{"compound": "lead aluminate", "space_group": "Ama2, #40", "method": "HSE06", "calculated Eg (direct) [eV]": 5.27, "calculated Eg (with SOC) [eV]": 5.02}
{"compound": "potassium zinc phosphate", "space_group": "P2₁, #4", "method": "HSE06", "calculated Eg (direct) [eV]": 5.63}